{"formula": "isolated slab with 6 metal-atom layers built from bulk P21/c ZrO2 in the (-111) orientation", "case": "bare slab, 2 Al_Zr + 1 V_O per 44 Å² cell, Al in the topmost cation layer", "xc": "r2SCAN+rVV10", "remark": "not checked against measurements", "solution energy (taking up corundum and giving off monoclinic ZrO2) [eV per Al]": 0.898, "change on doping in the vacuum-level step (face near the dopants minus far face) [eV]": 0.11}
{"formula": "isolated slab with 6 metal-atom layers built from bulk P21/c HfO2 in the (-111) orientation", "case": "bare, doped with 1 Al for Hf and 1 F for O per 44 Å² cell, dopants in the middle layers", "xc": "LDA on r2SCAN+rVV10 geometries", "remark": "not checked against measurements", "solution energy (taking up corundum and HF and giving off monoclinic HfO2 and H2O) [eV per Al]": 0.433, "magnitude of the change on doping in the vacuum-level step [eV]": 0.06}